{"compound": "a-SiO2 surface with OH coverage of 4.1 nm⁻²", "system": "etch step (*O)3SiF + CHF3(g) → (*O)2SiF2 + *OCHF2 (CHF3 breaking the Si-O back bond), reacting Si: initial d(Si-F) = 1.58 Å, d(Si-O) = 1.60, 1.61, 1.63 Å, 1.63 Å bond broken, 1.45 nm² supercell", "method": "transition-state theory on HSE06-D3(BJ)//r²SCAN+rVV10 with a CCSD(T) cluster correction", "remark": "r2SCAN+rVV10 missed its lab check on barriers; one patch of a glass that a learned potential made; one site of one small amorphous model; the reference surface relaxed to a lower form; the saddle may be that of another motion; the surface is metastable, as it has a lower form", "log10 of the rate of crossing the barrier in s⁻¹ (from the gas at 1 Torr, per free site, 25 °C)": -35.6, "log10 of the rate of crossing the barrier in s⁻¹ (from the gas at 1 Torr, per free site, 250 °C)": -19.7, "log10 of the rate of crossing the barrier in s⁻¹ (from the gas at 1 Torr, per free site, 600 °C)": -11.0, "log10 of the rate constant of crossing the barrier in s⁻¹ (from the adsorbed state, 25 °C)": -29.1, "log10 of the rate constant of crossing the barrier in s⁻¹ (from the adsorbed state, 250 °C)": -11.5, "log10 of the rate constant of crossing the barrier in s⁻¹ (from the adsorbed state, 600 °C)": -2.1}
{"compound": "Si(111) with every top Si atom bearing a single H", "system": "etch step (*Si)GeI3 + H(g) → *Si• + GeHI3(g) (H• breaking the last Ge-Si back bond, from the Ge side), cell area 1.15 nm²", "method": "transition-state theory on r²SCAN+rVV10", "remark": "this method missed its lab check on barriers; semilocal DFT tends to lower or remove radicals' barriers", "log10 of the rate of crossing the barrier in s⁻¹ (from the gas at 1 Torr, per free site, 25 °C)": 3.3, "log10 of the rate of crossing the barrier in s⁻¹ (from the gas at 1 Torr, per free site, 250 °C)": 4.2, "log10 of the rate of crossing the barrier in s⁻¹ (from the gas at 1 Torr, per free site, 600 °C)": 4.7}